First-principles data

NaLi3TeO5 (P-1, #2) / DFT-r2SCAN / enthalpy of formation: -1.85 eV per atom